First-principles data

When one Ar atom in P-doped silica glass (PSG, atomic P/Si = 1/8, Si32P4O74 supercell) (at one cell's bottleneck, in a ring of 8 Si, 2 P and 10 O atoms, centred 2.11 Å from the nearest atom of the undisturbed glass, closest contact Ar to O 2.81 Å, at the transition state) is calculated with r2SCAN+rVV10 (remark: the glass is a bond-switching model), the harmonic vibrational frequency of the guest's highest mode with the glass atoms frozen is 200 cm⁻¹ and the 2nd highest harmonic frequency of the guest (host atoms fixed) is 160 cm⁻¹.

We ran r2SCAN+rVV10 on one NH3 molecule in borophosphosilicate glass with three B and two P to 14 Si (modelled as Si28B6P4O75) (at one cell's bottleneck, in a ring of 7 Si, 1 B, 1 P and 9 O atoms, centred 2.09 Å from the nearest atom of the undisturbed glass, closest contact H to O 2.24 Å, at the transition state) (remark: the glass is a bond-switching model; a lower path may be missing) and found that its harmonic vibrational frequency of the guest's highest mode with the glass atoms frozen is 3620 cm⁻¹, its 2nd highest harmonic frequency of the guest (host atoms fixed) is 3590 cm⁻¹, its ω_harm of the guest (3rd highest mode, fixed host) is 3470 cm⁻¹, its 4th highest guest harmonic frequency in the frozen-host approximation is 1640 cm⁻¹, its 5th highest guest harmonic frequency in the frozen-host approximation is 1630 cm⁻¹ and its 6th highest guest harmonic frequency in the frozen-host approximation is 1020 cm⁻¹.

We ran r2SCAN+rVV10 on one CO molecule in amorphous SiBCN containing 8 atomic percent hydrogen (modeled as Si28B24N54C8H10) (at one cell's bottleneck, in a ring of 4 Si, 4 B, 2 C and 6 N atoms, centred 1.84 Å from the nearest atom of the undisturbed glass, closest contact O to H 1.88 Å, at the transition state) (remark: the glass is a bond-switching model; for the intact gas, which may also react with the glass) and found that its harmonic vibrational frequency of the guest's highest mode with the glass atoms frozen is 2010 cm⁻¹, its 2nd highest harmonic frequency of the guest (host atoms fixed) is 350 cm⁻¹, its ω_harm of the guest (3rd highest mode, fixed host) is 310 cm⁻¹, its 4th highest guest harmonic frequency in the frozen-host approximation is 250 cm⁻¹ and its 5th highest guest harmonic frequency in the frozen-host approximation is 130 cm⁻¹.

We ran r2SCAN+rVV10 on one CH4 molecule in amorphous Si40C44H60 (SiC:H, [H] = 42 at.%) (at one cell's lowest site, centred 2.35 Å from the nearest atom of the undisturbed glass, closest contact H to H 1.90 Å, at rest) (remark: the glass is a bond-switching model) and found that its 13th highest guest harmonic frequency in the frozen-host approximation is 170 cm⁻¹ and its 14th highest guest harmonic frequency in the frozen-host approximation is 130 cm⁻¹.

We ran r2SCAN+rVV10 on one CH4 molecule in organosilicate glass (SiCOH) with one methyl group to three Si (modelled as Si30C10O55H30) (at one cell's lowest site, centred 2.38 Å from the nearest atom of the undisturbed glass, closest contact H to H 2.27 Å, at rest) (remark: the glass is a bond-switching model) and found that its 13th highest guest harmonic frequency in the frozen-host approximation is 100 cm⁻¹.

When one CO molecule in a-SiCN:H (39 at.% H, Si36N22C28H54) (at one cell's lowest site, centred 2.79 Å from the nearest atom of the undisturbed glass, closest contact C to H 2.69 Å, at rest) is calculated with r2SCAN+rVV10 (remark: the glass is a bond-switching model; for the intact gas, which may also react with the glass), the harmonic vibrational frequency of the guest's highest mode with the glass atoms frozen is 2180 cm⁻¹, the 2nd highest harmonic frequency of the guest (host atoms fixed) is 90 cm⁻¹, the ω_harm of the guest (3rd highest mode, fixed host) is 70 cm⁻¹, the 4th highest guest harmonic frequency in the frozen-host approximation is 50 cm⁻¹ and the 5th highest guest harmonic frequency in the frozen-host approximation is 40 cm⁻¹.

We ran r2SCAN+rVV10 on one He atom in Si32C16O48H32 model of organosilicate glass (SiCOH) in which one bridge in four is CH2 (at one cell's lowest site, centred 2.93 Å from the nearest atom of the undisturbed glass, closest contact He to H 2.93 Å, at rest) (remark: the glass is a bond-switching model) and found that its harmonic vibrational frequency of the guest's highest mode with the glass atoms frozen is 90 cm⁻¹.

When one HF molecule in amorphous silicon oxycarbide with 9% C and no H (modelled as Si42C10O64) (at one cell's lowest site, centred 2.59 Å from the nearest atom of the undisturbed glass, closest contact H to O 1.68 Å, at rest) is calculated with r2SCAN+rVV10 (remark: the glass is a bond-switching model; for the intact gas, which may also react with the glass), the harmonic vibrational frequency of the guest's highest mode with the glass atoms frozen is 3520 cm⁻¹, the 2nd highest harmonic frequency of the guest (host atoms fixed) is 770 cm⁻¹, the ω_harm of the guest (3rd highest mode, fixed host) is 620 cm⁻¹, the 4th highest guest harmonic frequency in the frozen-host approximation is 200 cm⁻¹, the 5th highest guest harmonic frequency in the frozen-host approximation is 120 cm⁻¹ and the 6th highest guest harmonic frequency in the frozen-host approximation is 80 cm⁻¹.

When one CO2 molecule in OH-containing amorphous SiO2 (OH/Si molar ratio 1/6, cell composition Si36O75H6) (at one cell's bottleneck, centred 0.7 Å from the nearest atom of the undisturbed glass, closest contact O to H 1.97 Å, at the transition state) is calculated with r2SCAN+rVV10 (remark: the glass is a bond-switching model; a lower path may be missing), the 7th highest guest harmonic frequency in the frozen-host approximation is 120 cm⁻¹ and the 8th highest guest harmonic frequency in the frozen-host approximation is 70 cm⁻¹.

We ran r2SCAN+rVV10 on one Xe atom in amorphous SiO2 (at one cell's lowest site, centred 3.23 Å from the nearest atom of the undisturbed glass, closest contact Xe to O 3.31 Å, at rest) (remark: a learned potential made the glass) and found that its harmonic vibrational frequency of the guest's highest mode with the glass atoms frozen is 70 cm⁻¹, its 2nd highest harmonic frequency of the guest (host atoms fixed) is 60 cm⁻¹ and its ω_harm of the guest (3rd highest mode, fixed host) is 30 cm⁻¹.

When one CO molecule in amorphous-phase Si4O5N2 (at one cell's lowest site, centred 2.68 Å from the nearest atom of the undisturbed glass, closest contact C to O 2.64 Å, at rest) is calculated with r2SCAN+rVV10 (remark: a learned potential made the glass; for the intact gas, which may also react with the glass), the harmonic vibrational frequency of the guest's highest mode with the glass atoms frozen is 2190 cm⁻¹, the 2nd highest harmonic frequency of the guest (host atoms fixed) is 210 cm⁻¹, the ω_harm of the guest (3rd highest mode, fixed host) is 170 cm⁻¹, the 4th highest guest harmonic frequency in the frozen-host approximation is 170 cm⁻¹, the 5th highest guest harmonic frequency in the frozen-host approximation is 130 cm⁻¹ and the 6th highest guest harmonic frequency in the frozen-host approximation is 70 cm⁻¹.

We ran r2SCAN+rVV10 on one H2O molecule in SiOₓ glass (x = 1.75, simulated as Si40O70) (at one cell's lowest site, centred 2.71 Å from the nearest atom of the undisturbed glass, closest contact H to O 2.06 Å, at rest) (remark: the glass is a bond-switching model) and found that its harmonic vibrational frequency of the guest's highest mode with the glass atoms frozen is 3780 cm⁻¹, its 2nd highest harmonic frequency of the guest (host atoms fixed) is 3680 cm⁻¹, its ω_harm of the guest (3rd highest mode, fixed host) is 1590 cm⁻¹, its 4th highest guest harmonic frequency in the frozen-host approximation is 470 cm⁻¹, its 5th highest guest harmonic frequency in the frozen-host approximation is 410 cm⁻¹ and its 6th highest guest harmonic frequency in the frozen-host approximation is 390 cm⁻¹.

When one CO molecule in a-SiN:H with 20 at.% H (Si44N62H26 model) (at one cell's lowest site, centred 2.11 Å from the nearest atom of the undisturbed glass, closest contact C to H 2.05 Å, at rest) is calculated with r2SCAN+rVV10 (remark: the glass is a bond-switching model; for the intact gas, which may also react with the glass), the harmonic vibrational frequency of the guest's highest mode with the glass atoms frozen is 2120 cm⁻¹, the 2nd highest harmonic frequency of the guest (host atoms fixed) is 240 cm⁻¹, the ω_harm of the guest (3rd highest mode, fixed host) is 220 cm⁻¹, the 4th highest guest harmonic frequency in the frozen-host approximation is 190 cm⁻¹, the 5th highest guest harmonic frequency in the frozen-host approximation is 150 cm⁻¹ and the 6th highest guest harmonic frequency in the frozen-host approximation is 90 cm⁻¹.

When one Xe atom in low-k organosilicate glass (SiCOH) with a 2:3 CH3:Si ratio (Si27C18O45H54 supercell) (at one cell's lowest site, centred 2.63 Å from the nearest atom of the undisturbed glass, closest contact Xe to H 2.97 Å, at rest) is calculated with r2SCAN+rVV10 (remark: the glass is a bond-switching model), the harmonic vibrational frequency of the guest's highest mode with the glass atoms frozen is 70 cm⁻¹, the 2nd highest harmonic frequency of the guest (host atoms fixed) is 50 cm⁻¹ and the ω_harm of the guest (3rd highest mode, fixed host) is 40 cm⁻¹.

We ran r2SCAN+rVV10 on one Ar atom in amorphous-phase Ta2O5 (at one cell's bottleneck, in a ring of 5 Ta and 5 O atoms, centred 0.56 Å from the nearest atom of the undisturbed glass, closest contact Ar to O 2.55 Å, at the transition state) (remark: a learned potential made the glass; bonds of the glass change) and found that its harmonic vibrational frequency of the guest's highest mode with the glass atoms frozen is 320 cm⁻¹ and its 2nd highest harmonic frequency of the guest (host atoms fixed) is 270 cm⁻¹.

When one H2O molecule in Si22C22O33H66 supercell representing low-k OSG (SiCOH) with one terminal methyl per Si (at one cell's lowest site, centred 1.33 Å from the nearest atom of the undisturbed glass, closest contact H to O 1.87 Å, at rest) is calculated with r2SCAN+rVV10 (remark: the glass is a bond-switching model), the harmonic vibrational frequency of the guest's highest mode with the glass atoms frozen is 3770 cm⁻¹, the 2nd highest harmonic frequency of the guest (host atoms fixed) is 3640 cm⁻¹, the ω_harm of the guest (3rd highest mode, fixed host) is 1630 cm⁻¹, the 4th highest guest harmonic frequency in the frozen-host approximation is 610 cm⁻¹, the 5th highest guest harmonic frequency in the frozen-host approximation is 430 cm⁻¹ and the 6th highest guest harmonic frequency in the frozen-host approximation is 370 cm⁻¹.

When one H2O molecule in amorphous-phase TiO2 (at one cell's bottleneck, centred 1.88 Å from the nearest atom of the undisturbed glass, closest contact H to O 1.32 Å, at the transition state) is calculated with r2SCAN+rVV10 (remark: a learned potential made the glass; for the intact gas, which may also react with the glass; the gas reacts beyond the saddle; a lower path may be missing), the harmonic vibrational frequency of the guest's highest mode with the glass atoms frozen is 3490 cm⁻¹, the 2nd highest harmonic frequency of the guest (host atoms fixed) is 2260 cm⁻¹, the ω_harm of the guest (3rd highest mode, fixed host) is 1540 cm⁻¹, the 4th highest guest harmonic frequency in the frozen-host approximation is 1060 cm⁻¹, the 5th highest guest harmonic frequency in the frozen-host approximation is 740 cm⁻¹ and the 6th highest guest harmonic frequency in the frozen-host approximation is 670 cm⁻¹.

We ran r2SCAN+rVV10 on one HF molecule in hydrogenated amorphous carbon (a-C:H) with 36% H (modelled as C96H54) (at one cell's bottleneck, in a ring of 27 C atoms, centred 1.53 Å from the nearest atom of the undisturbed glass, closest contact H to H 1.69 Å, at the transition state) (remark: the glass is a bond-switching model) and found that its harmonic vibrational frequency of the guest's highest mode with the glass atoms frozen is 3510 cm⁻¹, its 2nd highest harmonic frequency of the guest (host atoms fixed) is 570 cm⁻¹, its ω_harm of the guest (3rd highest mode, fixed host) is 450 cm⁻¹, its 4th highest guest harmonic frequency in the frozen-host approximation is 310 cm⁻¹ and its 5th highest guest harmonic frequency in the frozen-host approximation is 190 cm⁻¹.

We ran r2SCAN+rVV10 on one N2 molecule in amorphous HfO2 (at one cell's bottleneck, in a ring of 4 Hf and 4 O atoms, centred 1.88 Å from the nearest atom of the undisturbed glass, closest contact N to O 2.24 Å, at the transition state) (remark: a learned potential made the glass; bonds of the glass change; for the intact gas, which may also react with the glass; a lower path may be missing) and found that its harmonic vibrational frequency of the guest's highest mode with the glass atoms frozen is 2310 cm⁻¹, its 2nd highest harmonic frequency of the guest (host atoms fixed) is 390 cm⁻¹, its ω_harm of the guest (3rd highest mode, fixed host) is 310 cm⁻¹, its 4th highest guest harmonic frequency in the frozen-host approximation is 290 cm⁻¹ and its 5th highest guest harmonic frequency in the frozen-host approximation is 230 cm⁻¹.

We ran r2SCAN+rVV10 on one H2O molecule in amorphous-phase Al3O3N (at one cell's lowest site, centred 2.11 Å from the nearest atom of the undisturbed glass, closest contact H to O 1.58 Å, at rest) (remark: a learned potential made the glass; for the intact gas, which may also react with the glass) and found that its 7th highest guest harmonic frequency in the frozen-host approximation is 510 cm⁻¹, its 8th highest guest harmonic frequency in the frozen-host approximation is 370 cm⁻¹ and its 9th highest guest harmonic frequency in the frozen-host approximation is 250 cm⁻¹.

When one He atom in amorphous Si2N2O (at one cell's bottleneck, in a ring of 5 Si, 3 N and 2 O atoms, centred 1.58 Å from the nearest atom of the undisturbed glass, closest contact He to O 1.99 Å, at the transition state) is calculated with r2SCAN+rVV10 (remark: a learned potential made the glass), the harmonic vibrational frequency of the guest's highest mode with the glass atoms frozen is 860 cm⁻¹ and the 2nd highest harmonic frequency of the guest (host atoms fixed) is 520 cm⁻¹.

When one He atom in amorphous fluorinated silicon oxide (SiOF) with 7 at.% fluorine (simulation cell Si36F8O68) (at one cell's bottleneck, in a ring of 12 Si and 12 O atoms, centred 2.53 Å from the nearest atom of the undisturbed glass, closest contact He to O 2.60 Å, at the transition state) is calculated with r2SCAN+rVV10 (remark: the glass is a bond-switching model), the harmonic vibrational frequency of the guest's highest mode with the glass atoms frozen is 240 cm⁻¹ and the 2nd highest harmonic frequency of the guest (host atoms fixed) is 150 cm⁻¹.